C36 NbCo2 (P63/mmc)
functional: PBEsol
D(E) averaged from about 0.4 eV below to about 0.4 eV above EF: 1.489 states/eV per atom

Co1 Si1 V1 (Amm2), +3% biaxial strain in the (001) plane
functional: PBEsol
D(E) averaged from about 0.4 eV below to about 0.4 eV above EF: 1.022 states/eV per atom
average in-plane stress (tensile positive): 12.22 GPa

Al1 C3 Ta4 (P63/mmc), -2.4% biaxial strain in the (0001) plane
functional: PBEsol
D(E) averaged from about 0.4 eV below to about 0.4 eV above EF: 0.300 states/eV per atom
E_strained − E_unstrained: 24.16 meV atom⁻¹
average in-plane stress (tensile positive): -13.16 GPa

In2NAs (P3m1), +1.5% biaxial strain in the (0001) plane
functional: PBEsol
D(E) averaged from about 0.4 eV below to about 0.4 eV above EF: 0.147 states/eV per atom

fcc platinum
functional: PBE
remark: doubtful
D(E) averaged from about 0.4 eV below to about 0.4 eV above EF: 1.552 states/eV per atom

Ba3RhMn2O9 (R3m)
functional: PBE
remark: doubtful
D(E) averaged from about 0.4 eV below to about 0.4 eV above EF: 0.314 states/eV per atom
spin polarisation in the vicinity of the Fermi level: -37.66 %

Au1 Cu5 Sn6 (P-3m1), +1.5% uniaxial strain along [0001], other dimensions held
functional: AM05
D(E) averaged from about 0.4 eV below to about 0.4 eV above EF: 0.324 states/eV per atom
E_strained − E_unstrained: 2.267 meV atom⁻¹
uniaxial tensile stress (negative in compression): 2.347 GPa

WReS2Se2 (Pm)
functional: TPSS
D(E) averaged from about 0.4 eV below to about 0.4 eV above EF: 0.178 states/eV per atom

Pt1 Si4 Ti3 (P21/m), -1.2% uniaxial strain along [100]
functional: PBEsol
D(E) averaged from about 0.4 eV below to about 0.4 eV above EF: 0.515 states/eV per atom

MoFe2Al (I4/mmm)
functional: LAK
remark: doubtful: it relaxed to a cell whose proportions differ from the given one's by over 8%
D(E) averaged from about 0.4 eV below to about 0.4 eV above EF: 0.498 states/eV per atom
maximum atom-resolved spin moment: 2.866 Bohr magnetons

MgCd3Cu2O6 (P3m1)
functional: WC
D(E) averaged from about 0.4 eV below to about 0.4 eV above EF: 0.305 states/eV per atom

Cr4 Mg1 Ni1 O8 (F-43m)
functional: SCAN
D(E) averaged from about 0.4 eV below to about 0.4 eV above EF: 0.292 states/eV per atom
spin polarisation in the vicinity of the Fermi level: -69.35 %
maximum atom-resolved spin moment: 2.851 Bohr magnetons

VW3Ge2Si6 (Cm), -1% biaxial strain in the (100) plane
functional: PBEsol
D(E) averaged from about 0.4 eV below to about 0.4 eV above EF: 0.259 states/eV per atom
E_strained − E_unstrained: 4.184 meV atom⁻¹
average in-plane stress (tensile positive): -4.912 GPa

Hf1 Mo1 Si4 (Cmme), on the lattice of WMoSi4
functional: optB88-vdW
remark: doubtful
D(E) averaged from about 0.4 eV below to about 0.4 eV above EF: 0.304 states/eV per atom

Ga1 Pt8 Sb1 Sc2 (R3m), at 3 GPa
functional: PBEsol
D(E) averaged from about 0.4 eV below to about 0.4 eV above EF: 0.457 states/eV per atom

ordered Ba0.5Sr0.5Au5 (P6/mmm), +1.6% uniaxial strain along [0001]
functional: WC
D(E) averaged from about 0.4 eV below to about 0.4 eV above EF: 0.339 states/eV per atom